Computed values

Crystal, Space group, Method, Result, observed
LuVBi2, P21/m, r²SCAN+rVV10, ρ 9.95 g/cm^3; ΔE vs. competing phases 62 meV atom⁻¹; cohesive energy 4.07 eV atom⁻¹; DOS(EF) 0.31 per eV per atom, -
MnAl2, "P4/mmm, #123", r²SCAN, ρ 3.67 g/cm^3; cohesive energy 3.63 eV atom⁻¹; DOS(EF) 0.579 per eV per atom, -
Ba3MoS6, Cm, r²SCAN, ρ 4.15 g/cm^3; ΔE vs. competing phases 77 meV atom⁻¹; cohesive energy 4.64 eV atom⁻¹, -
Cu2FeGaRh2O7, R3m, r²SCAN+U, ρ 6.42 g/cm^3; ΔE vs. competing phases 54 meV atom⁻¹, -
MnAu2Sn3, "P63/mmc, #194", r²SCAN, ρ 10.03 g/cm^3; ΔE vs. competing phases 52 meV atom⁻¹; cohesive energy 3.43 eV atom⁻¹; DOS(EF) 0.37 per eV per atom, -
CuGaGeP3, "P-1, #2", r²SCAN+rVV10, ρ 4.39 g/cm^3; ΔE vs. competing phases 56 meV atom⁻¹; cohesive energy 3.86 eV atom⁻¹; DOS(EF) 0.06 per eV per atom, -
NbO2, "P21/c, #14", r²SCAN, ρ 6.37 g/cm^3; cohesive energy 6.78 eV atom⁻¹; DOS(EF) 0.073 per eV per atom, "NbO2 (tetragonal, I41/a): density 5.9 g/cm³ (theoretical density), cohesive energy 6.9272 eV per atom (0 K)"
Al5O3N3, "Pmm2, #25", r²SCAN, ρ 3.01 g/cm^3; ΔE vs. competing phases 117 meV atom⁻¹; cohesive energy 5.99 eV atom⁻¹, -